Relaxed structures from a DFT study of the gas-phase protolysis ReCl5 + (CH3)2NNH2 → Re(CH3N(CH3)NH)Cl4 + HCl

They can include metastable forms and fragments. Learned potentials proposed many of the starting structures.

A free molecule (2 C, 4 Cl, 7 H, 2 N and 1 Re atoms, triplet), relaxed in ωB97X-D3(BJ):
16
pbc="F F F"
Re 1.002 -1.125 0.812
C -1.519 0.589 0.158
H -1.907 -0.22 0.787
H -2.192 0.779 -0.693
H -1.419 1.498 0.765
N -0.18 0.236 -0.345
C 0.391 1.301 -1.186
H -0.355 1.595 -1.94
H 1.294 0.927 -1.674
H 0.645 2.155 -0.545
N -0.005 -1.056 -0.872
H -0.881 -1.577 -0.84
Cl 0.766 0.242 2.593
Cl 2.91 -0.067 0.075
Cl -0.835 -2.376 1.585
Cl 2.286 -2.901 1.317

A free molecule (2 C, 4 Cl, 7 H, 2 N and 1 Re atoms, singlet), relaxed in ωB97X-D3(BJ):
16
pbc="F F F"
Re -1.783 -0.778 1.035
C 1.669 1.158 0.137
H 1.528 1.606 1.131
H 1.994 1.946 -0.557
H 2.466 0.386 0.193
N 0.403 0.619 -0.337
C 0.46 0.082 -1.694
H 0.756 0.893 -2.373
H 1.183 -0.753 -1.786
H -0.54 -0.266 -1.986
N -0.051 -0.351 0.557
H 0.691 -0.89 1.01
Cl -0.831 -2.369 2.428
Cl -2.685 0.818 -0.335
Cl -2.66 -2.391 -0.242
Cl -2.601 0.289 2.822

The reactants' complex (2 C, 5 Cl, 8 H, 2 N and 1 Re atoms, triplet), relaxed in ωB97X-D3(BJ):
18
pbc="F F F"
Re 0.957 -1.1 0.752
Cl 2.333 -2.145 2.212
Cl -0.957 -1.952 1.774
Cl 2.738 -0.301 -0.52
Cl 1.144 -3.15 -0.426
Cl 1.116 0.672 2.281
C -1.646 0.737 0.333
H -2.14 -0.168 0.694
H -1.467 1.4 1.188
H -2.239 1.247 -0.44
N -0.316 0.403 -0.219
C 0.278 1.592 -0.868
H -0.466 2.045 -1.539
H 0.546 2.283 -0.059
H 1.19 1.312 -1.401
N -0.243 -0.791 -0.953
H 0.269 -0.737 -1.83
H -1.096 -1.344 -0.978
